Formula & Space group & Case & Theory & Remark & Calculated band gap [eV] \\
\hline
HfZr3In4N8 & I4mm & - & BEEF-vdW & - & 0.00 \\
Sr4Ca3Zn2 & C2/m & - & r²SCAN & - & 0.00 \\
NaRhSe2 & R-3m & (11-20) surface, 3.8 Å film & DFT-LDA & - & 0.00 \\
Sc6Al2N & Fm-3m & - & N12 & - & 0.00 \\
TiIrCoGe(100) surface & I-4m2 & 9.6 Å thin film & HISS & - & 0.00 \\
W4Mo2C3(010) surface & Cm & 9.0 Å thin film & HSE & - & 0.00 \\
Ba2LaAg6 & - & (10-10)-oriented film, film thickness ca. 7 Å, Miller–Bravais indices {11-20} in the underlying hexagonal lattice & HISS & - & 0.00 \\
CaMnFeSi2(100) surface & I-4m2 & 7.7 Å thin film & r²SCAN & - & 0.00 \\
TlSe-type In0.5Ga0.5Se(100) surface & - & 4.1 Å thin film & HISS & - & 0.52 \\
Ir2YO6 & P-31m & - & r²SCAN & doubtful: the gap is so narrow that the bands may be crossed or inverted & 0.02 \\
Ca2LaRh & Cmcm & - & HSE & - & 0.00 \\
Pd4CuSn & C2/m & - & GGA-PBEsol & - & 0.00 \\